DFT results

[r2SCAN meta-GGA] Li2MgBr4 in Cmmm, orthorhombic, uniaxial [010] strain of -0.8%: V/N = 23.4 A^3/atom
[DFT-LDA] Bi2PS in R-3m, rhombohedral (remark: doubtful: it includes the strain energy of another functional's geometry): E_f = -0.12 eV per atom
[r2SCAN meta-GGA] Ti3Ir2NiIn2Si in Amm2: V/N = 15.6 A^3/atom
[AM05] La2Rh4GaAl3 in P-4m2, tetragonal: electronic DOS in a window of about ±0.2 eV centered on the Fermi energy = 0.547 states/eV per atom
[HSE06 hybrid DFT] Ti2W3Ni in C2, monoclinic, pressure: 2 GPa: V/N = 15.2 A^3/atom
[MACE-MPA-0 (machine-learned potential)] TiCoSi in P-62m, hexagonal, -3% (10-10) biaxial strain: strain energy = 23.00 meV/atom, average of the two in-plane principal stresses (tension taken as positive) = -10.02 GPa
[PBEsol+SOC] La2FeGaC in P4/mmm: electronic DOS in a window of about ±0.2 eV centered on the Fermi energy = 0.698 states/eV per atom, largest atomic spin magnetic moment = 0.938 μB, maximum absolute local orbital moment = 0.086 μB
[DFT (PBEsol)] TaRh in Pm-3m, on the lattice of ScRh (remark: doubtful: two programs disagree under PBEsol): optical reflectance for 589 nm light = 33.66 %, n(589 nm) = 1.940, extinction coefficient k at 193 nm = 2.650
[vdW-DF-C09] Ni3Ag2PtCu9 in Cm, monoclinic (remark: doubtful: the smearing may have much effect on the result): largest atomic spin magnetic moment = 0.000 μB
[DFT-LDA] Hf4Ru3Co in Pmmm, orthorhombic, +1% (001) biaxial strain: magnetic moment = 0.00 μ_B/atom
[DFT (PBEsol)] Cs2CuMnI5Cl in Fmm2, orthorhombic, parallel spin configuration: V/N = 35.7 A^3/atom
[MGGAC] CrSi in P21/c, -2% uniaxial strain along [100]: electronic DOS in a window of about ±0.2 eV centered on the Fermi energy = 0.543 states/eV per atom
[r2SCAN0] Ca4SbAsBr2 in I-4m2, tetragonal: computed bandgap = 2.95 eV
[HSE06 hybrid DFT] Ru6PtNi2 in P-3m1, trigonal, pressure: 6 GPa: V/N = 12.8 A^3/atom
[LAK] FrCsNaSb in P-3m1: m_h* (harmonic average over directions) = 2.414 m_e
[DFT (PBEsol)] CVMo in P3m1, trigonal: V/N = 11.5 A^3/atom